First-principles data

Formula, System, Functional, Remark, γ_surf (mean of both faces) [J/m^2], Absolute vacuum-level difference between the two surfaces [eV]
a free-standing (100) film of 3 cation layers cut from anatase (I41/amd) TiO2, bare, r²SCAN on r²SCAN+rVV10 geometries, not checked against measurements; it may have no barrier to the lower form; only metastable, 0.87, 0.00